According to CHGNet 0.3.0 (machine-learned potential), hexagonal Mg2LaHgP3 [P63/mmc] (+2.4% uniaxial strain along [11-20]) has a lowest zone-center optical phonon frequency (negative if imaginary) of 17.71 1/cm.

At the HSE06 level, fluorite-type PtSn2 [Fm-3m] (+2% biaxial strain in the (111) plane) shows a DOS within ~0.2 eV of E_F of 0.289 states/eV per atom, a Fermi-surface average of v_F of 10.21 10⁵ m/s, an E(ε) − E(0) of 8.425 meV/atom and an average in-plane stress (σ_xx + σ_yy)/2 (tensile > 0) of 2.985 GPa.